Computed values

[r²SCAN] Mg₂Pd₄Pt₃ (C2/m, #12): Bader volume averaged over Mg sites = 5.2 Å³, Bader volume averaged over Pd sites = 17.1 Å³, Bader volume averaged over Pt sites = 19.5 Å³
[HSE06] Rb₂Sm₂ZrSe₆ (C2/m, #12) (remark: 4f levels left out): computed direct band gap = 2.63 eV